{"formula": "Σ3 (111)[1-10] symmetric tilt grain boundary in L12 Al3Sc", "case": "uniaxially strained along the GB normal at 0 K with no lateral relaxation, 40-site bicrystal, minimum width 5.8 Å, GB spacing 12 Å", "xc": "r²SCAN", "remark": "not checked against measurements", "Δσ_ITS relative to the perfect crystal pulled along the same direction in its primitive cell [%]": -10.2}